orthorhombic iron disulfide, uniaxial strain ∥ [010]: +2.4%, transverse dimensions constant
functional: PBEsol
total energy per atom referenced to zero strain: 9.909 meV/atom
uniaxial stress σ (positive in tension): 9.781 GPa

CdAl2O4 (space group P21/m), -1% biaxial strain in the (001) plane
functional: PET-MAD-S 1.6 (machine-learned potential)
total energy per atom referenced to zero strain: 2.119 meV/atom
mean in-plane stress σ∥ (positive = tensile): -3.449 GPa

NaLiSc2S4 (space group P3m1), -4.5% biaxial strain in the (0001) plane, other dimensions held
functional: PET-OMAD-S (machine-learned potential)
total energy per atom referenced to zero strain: 39.36 meV/atom
mean in-plane stress σ∥ (positive = tensile): -8.188 GPa

Ba2SrI6 (space group P-62m), -1.6% uniaxial strain along [11-20]
functional: PET-OMat-S (machine-learned potential)
total energy per atom referenced to zero strain: 0.684 meV/atom
uniaxial stress σ (positive in tension): -0.342 GPa

Ru2Ge3 (space group R-3c, no. 167), (10-10)-plane biaxial strain: +0.5%
functional: r²SCAN
total energy per atom referenced to zero strain: 0.609 meV/atom
mean in-plane stress σ∥ (positive = tensile): 1.303 GPa

Ga4Al3InAs6Sb2 (space group Cm, no. 8), uniaxial strain ∥ [100]: +2.4%, transverse dimensions constant
functional: PBEsol
total energy per atom referenced to zero strain: 4.900 meV/atom
uniaxial stress σ (positive in tension): 2.660 GPa

Cu5AuSn2 (space group Amm2, no. 38), (001)-plane biaxial strain: -1.5%
functional: SevenNet-l3i5 (machine-learned potential)
total energy per atom referenced to zero strain: 1.302 meV/atom
mean in-plane stress σ∥ (positive = tensile): -0.844 GPa

Fe6InSb (space group P4/mmm, no. 123), (001)-plane biaxial strain: +1.2%
functional: HSE06
remark: doubtful
total energy per atom referenced to zero strain: 1.548 meV/atom
mean in-plane stress σ∥ (positive = tensile): 1.243 GPa

CoPdAu2In (space group P3m1, no. 156), uniaxial strain ∥ [0001]: +2%, transverse dimensions constant
functional: PET-OMat-S (machine-learned potential)
total energy per atom referenced to zero strain: 3.897 meV/atom
uniaxial stress σ (positive in tension): 3.177 GPa

chalcopyrite cadmium tin phosphide, ε_biax = +2% in the (100) plane, all other strains zero
functional: PBEsol
total energy per atom referenced to zero strain: 8.054 meV/atom
mean in-plane stress σ∥ (positive = tensile): 2.606 GPa

D0a MoNi3, (001)-plane biaxial strain: +0.8%
functional: MACE-MPA-0 (machine-learned potential)
total energy per atom referenced to zero strain: 1.883 meV/atom
mean in-plane stress σ∥ (positive = tensile): 3.118 GPa

C17H15NO4 (space group P1), +2% biaxial strain in the (001) plane, other dimensions held
functional: rVV10
total energy per atom referenced to zero strain: 0.601 meV/atom
mean in-plane stress σ∥ (positive = tensile): 0.547 GPa

perovskite potassium zinc fluoride, (110)-plane biaxial strain: +1.2%
functional: PBEsol
total energy per atom referenced to zero strain: 1.193 meV/atom
mean in-plane stress σ∥ (positive = tensile): 1.540 GPa

In2Al5P6As (space group R3m, no. 160), (11-20)-plane biaxial strain: +1.5%
functional: PET-OMAD-S (machine-learned potential)
total energy per atom referenced to zero strain: 4.446 meV/atom
mean in-plane stress σ∥ (positive = tensile): 2.145 GPa

TcCuF6 (space group R-3, no. 148), (0001)-plane biaxial strain: -1.5%
functional: r²SCAN
total energy per atom referenced to zero strain: 1.358 meV/atom
mean in-plane stress σ∥ (positive = tensile): -0.882 GPa

tungsten trioxide (space group P4/nmm, no. 129), under +0.75% shear between [001] and [100]
functional: PBEsol
total energy per atom referenced to zero strain: 0.146 meV/atom
shear stress: 0.450 GPa

K4Na2SbBi (space group P-6m2, no. 187), -3.6% axial strain in the [1-100] direction
functional: PBEsol
total energy per atom referenced to zero strain: 4.842 meV/atom
uniaxial stress σ (positive in tension): -1.122 GPa

Cs2Cu2ZrTe4 (space group C222, no. 21), (001)-plane biaxial strain: -1.5%
functional: PET-OMat-S (machine-learned potential)
total energy per atom referenced to zero strain: 2.165 meV/atom
mean in-plane stress σ∥ (positive = tensile): -0.681 GPa

1T-palladium diselenide (space group P-3m1, no. 164), +1.2% axial strain in the [0001] direction
functional: MACE-MPA-0 (machine-learned potential)
total energy per atom referenced to zero strain: 0.292 meV/atom
uniaxial stress σ (positive in tension): 0.362 GPa

SeO2 (space group P42/mbc), -1.2% uniaxial strain along [100]
functional: PET-OMat-S+D3(BJ) (machine-learned potential)
total energy per atom referenced to zero strain: 0.044 meV/atom
uniaxial stress σ (positive in tension): -0.089 GPa

Ti6O (space group P-31c, no. 163), ε_biax = +2% in the (0001) plane, all other strains zero
functional: GFN1-xTB (tight binding)
total energy per atom referenced to zero strain: 16.81 meV/atom
mean in-plane stress σ∥ (positive = tensile): 6.595 GPa

Mg2Y6N (space group Fm-3m, no. 225), ε_biax = -2.4% in the (001) plane, all other strains zero
functional: MACE-MPA-0 (machine-learned potential)
total energy per atom referenced to zero strain: 10.90 meV/atom
mean in-plane stress σ∥ (positive = tensile): -2.813 GPa

hexagonal InGaO3, under +1.5% shear between [1-100] and [0001]
functional: SOGGA
total energy per atom referenced to zero strain: 0.752 meV/atom
shear stress: 1.389 GPa

CaYZn2Ga2 (space group P-3m1, no. 164), ε_biax = +2% in the (0001) plane, all other strains zero
functional: PET-MAD-S 1.6 (machine-learned potential)
total energy per atom referenced to zero strain: 8.627 meV/atom
mean in-plane stress σ∥ (positive = tensile): 3.160 GPa

LaSO (space group Cmce, no. 64), (010)-plane biaxial strain: -3.6%
functional: PBEsol
total energy per atom referenced to zero strain: 27.93 meV/atom
mean in-plane stress σ∥ (positive = tensile): -6.725 GPa

antifluorite magnesium silicide, +2.4% axial strain in the [111] direction
functional: PBEsol+D3(BJ)
total energy per atom referenced to zero strain: 4.648 meV/atom
uniaxial stress σ (positive in tension): 2.680 GPa

LiVSe2 (space group R3m, no. 160), (0001)-plane biaxial strain: -0.75%
functional: PET-OMAD-S (machine-learned potential)
total energy per atom referenced to zero strain: 1.160 meV/atom
mean in-plane stress σ∥ (positive = tensile): -1.528 GPa

manganese tetraboride (space group Pnnm, no. 58), uniaxial strain ∥ [100]: +2.25%, transverse dimensions constant
functional: PET-OMat-S (machine-learned potential)
total energy per atom referenced to zero strain: 5.314 meV/atom
uniaxial stress σ (positive in tension): 10.45 GPa

Mn3Zn11 (space group Immm, no. 71), (001)-plane biaxial strain: -3%
functional: MACE-MPA-0 (machine-learned potential)
total energy per atom referenced to zero strain: 13.57 meV/atom
mean in-plane stress σ∥ (positive = tensile): -5.163 GPa

Nb7Sn (space group I4/mmm, no. 139), (110)-plane biaxial strain: +2.4%
functional: MACE-MPA-0 (machine-learned potential)
total energy per atom referenced to zero strain: 14.13 meV/atom
mean in-plane stress σ∥ (positive = tensile): 4.863 GPa

KPH (space group P1, no. 1), +1.5% axial strain in the [100] direction
functional: PBEsol
total energy per atom referenced to zero strain: -0.117 meV/atom
uniaxial stress σ (positive in tension): 0.152 GPa

L10 PtMn, uniaxial strain ∥ [100]: +2.25%, transverse dimensions constant
functional: SevenNet-l3i5 (machine-learned potential)
total energy per atom referenced to zero strain: 4.972 meV/atom
uniaxial stress σ (positive in tension): 4.519 GPa